monoclinic Y6GaTe5(010) slab in C2/m, monoclinic, film thickness 6.4 Å by r2SCAN -> mean NN distance 2.923 Å, height difference between the highest and lowest nuclei in the film 4.585 Å, minimum interatomic distance 2.757 Å